PET-OMAD-S (machine-learned potential) gives Sc4ZnC2Pb (P-6m2, hexagonal) a bulk modulus of 77 GPa.
DFT-r2SCAN gives Zr4CuIn3 (P4/mmm) a bulk modulus of 105 GPa.
DFT-PBEsol predicts that W4AuGeC2 (P-6m2, hexagonal) (lattice parameters set to Cr4AuGeC2 values) has a bulk modulus of 482 GPa.
GAM gives CdGeS2 (P4/mmm, tetragonal) a bulk modulus of 56 GPa.
SevenNet-l3i5 (machine-learned potential) gives ordered BaHf0.75Ti0.25O3 (Amm2, orthorhombic) a bulk modulus of 145 GPa.
DFT (LDA) predicts that KBiSTe (R3m) has a bulk modulus of 38 GPa.
DFT-r2SCAN gives AgAuZnSiTe4 (I-4, tetragonal) a bulk modulus of 51 GPa.
SevenNet-l3i5 (machine-learned potential) predicts that Mn2Ru5Co (P3m1, trigonal) has a bulk modulus of 214 GPa.
SevenNet-l3i5 (machine-learned potential) gives KInSe2 (R-3m, rhombohedral) a bulk modulus of 33 GPa.
DFT-PBEsol gives CoPt2Cu3 (Pmmm, orthorhombic) a bulk modulus of 213 GPa.
DFT-r2SCAN predicts that Ba2CaS3 (P-3m1) has a bulk modulus of 49 GPa.
SevenNet-0+D3(BJ) (machine-learned potential) gives K2CdCl4 (C2/m, monoclinic) a bulk modulus of 23 GPa.
MACE-MPA-0 (machine-learned potential) gives Cd2In2O5 (R3m, rhombohedral) a bulk modulus of 117 GPa.
DFT-PBEsol predicts that Sr4Al5Cd (Amm2, orthorhombic) has a bulk modulus of 24 GPa.
MACE-MPA-0 (machine-learned potential) predicts that Rh3Co2 (R-3m, rhombohedral) has a bulk modulus of 244 GPa.
DFT-PBEsol predicts that Sc5SeO4 (R-3m, rhombohedral) has a bulk modulus of 159 GPa.
PET-OMat-S (machine-learned potential) predicts that HfMnPd6 (P4/mmm) has a bulk modulus of 150 GPa.
DFT-PBEsol predicts that Ir3GaC (Pm-3m, cubic) has a bulk modulus of 283 GPa.
DFT-PBEsol gives Ca2LaTaO6 (R-3, rhombohedral) a bulk modulus of 134 GPa.
DFT-r2SCAN predicts that Cu7Cd (Fm-3m, cubic) (lattice parameters set to Cu7In values) has a bulk modulus of 133 GPa.
MACE-MPA-0 (machine-learned potential) predicts that Fe3MnNi8 (C2/m, monoclinic) has a bulk modulus of 190 GPa.
DFT-PBEsol gives Sc4Co3 (R-3m, rhombohedral) a bulk modulus of 103 GPa.
Stillinger-Weber (force field) predicts that ordered Cd0.25Hg0.25Zn0.5S (I-42m, tetragonal) has a bulk modulus of 76 GPa.
DFT-HSE06 predicts that Co2WSi2 (I4/mmm) has a bulk modulus of 256 GPa.